First-principles data

Formula	Symmetry	Case	Functional	Result
beta-tantalum hemihydride	-	(113) face	r²SCAN	surface formation energy 2.5 J m-2
Mg2CdSe3	Cmc21	-	r2SCANh	mean atomic volume 27 Å^3/atom
CsCl-type ScAl	-	(210) face	r²SCAN	work function φ 3.7 eV
Al2Ge2O7	C2/c	-	r²SCAN	r2SCAN phonon thermal conductivity in the a direction at 300 K from Boltzmann transport theory 12.19 W/m·K; κph(300 K) parallel to b from the Peierls–Boltzmann equation at the r²SCAN level 12.12 W/m·K; c-axis phonon thermal conductivity κph at T = 300 K (Boltzmann transport equation, r²SCAN meta-GGA) 12.09 W/m·K; thermal-conductivity-weighted median phonon mean free path at 300 K from r2SCAN BTE calculations 117.1 nm; r2SCAN-BTE orientationally averaged lattice thermal conductivity at 300 K in the isotopically pure limit 12.33 W/m·K; fractional four-phonon contribution to the inverse lifetime of heat-carrying phonons at 300 K from Boltzmann transport theory at the r2SCAN level 9.5 %